DFT results

* PbSTeZn (#160): PET-OMAD-S (machine-learned potential) lowest zone-center optical phonon frequency (negative if imaginary) 53.87 1/cm
* CdMg3O4 (P-4m2): MACE-MPA-0 (machine-learned potential) lowest zone-center optical phonon frequency (negative if imaginary) 85.33 1/cm